Simulation summary

We ran r2SCAN+rVV10 on the (010) surface of K2BaCdP2 in Pmc21 and found that its E_vac − E_F is 1.52 eV. We ran r2SCAN+rVV10 on a (0001) slab of Sn2Te3 in R-3m and found that its E_vac − E_F is 4.94 eV.